Simulation summary

marcasite-type cobalt diarsenide (+2% uniaxial strain along [100]) was studied in DFT (PBEsol), where its density of states within about 0.2 eV of the Fermi level equals 0.362 states/eV per atom.